Simulation summary

At the DFT-PBEsol level, YbPd2 in Fd-3m (remark: without LO-TO splitting) shows a highest zone-center phonon frequency of 286 cm⁻¹.

According to optB88-vdW, orthorhombic CaZrO3 (ε_biax = +2.4% in the (010) plane) has a theoretical smallest direct gap of 3.922 eV.

At the DFT (LDA) level, K2PdH6 (potassium palladium hydride) in #225 (remark: without LO-TO splitting) shows a highest zone-center phonon frequency of 1972 cm⁻¹.

At the optB88-vdW level, RuCu3Al6 in P3m1 (+1.2% shear strain between [1-100] and [0001]) shows a density of states within about 0.2 eV of the Fermi level of 0.203 states/eV per atom.

According to PBEsol+DMFT, intermetallic Zr2NiGa3 in #166 has a largest lasting moment of a d shell in the paramagnet of 0.130 μB, a largest instantaneous moment of a d shell of 1.032 μB and a mass enhancement of the quasiparticles of 1.108.

According to DFT-HSE06, ordered TiRhAs0.25P0.75 in #215 has an onset of strong absorption (10 per μm) of 2.808 eV, a reflectance at 589 nm of 37.86 %, a refractive index at 589 nm of 4.199, an extinction coefficient at 589 nm of 0.009, a refractive index at 193 nm of 1.535 and an extinction coefficient at 193 nm of 2.511.

At the SCAN level, ordered Cd0.5Zn0.5Se in #156 shows a mean electron effective mass of 0.10 electron masses.

At the DFT (LDA) level, FeNiAs (iron nickel arsenide) in #189 shows a volume of 11.6 Å³ per atom.

At the SevenNet-l3i5 (machine-learned potential) level, Cs2HgSe2 (cesium mercury selenide) in #12 (ε_biax = -1.2% in the (001) plane) (remark: doubtful) shows an energy relative to the unstrained cell of 0.926 meV/atom and a mean in-plane stress, positive in tension of -0.261 GPa.

At the BEEF-vdW level, intermetallic TaTiPt10 in #12 shows a density of states within about 0.4 eV of the Fermi level of 0.783 states/eV per atom.

According to MACE-MPA-0 (machine-learned potential), intermetallic CoFePtNi in #99 has a volume of 12.8 Å³ per atom.

According to DD-r²SCANH, ordered LuMo0.5W0.5N3 in #146 has a theoretical smallest direct gap of 2.294 eV and a median energy of the optical transitions of 4.510 eV.

At the DFT-HSE06 level, Hf2TiPtSe8 in P2/m (at 2 GPa) (remark: doubtful) shows a theoretical smallest direct gap of 0.432 eV.

According to DFT-PBEsol, Ru3Te2 (ruthenium telluride) in #155 has a formation energy of 0.38 eV per atom.

According to MS2, Bi6TeO12 in #148 has a formation energy of -1.31 eV per atom.

According to HSE12s, ScNiO3 in R3c has a largest spin moment on one atom of 1.381 μB.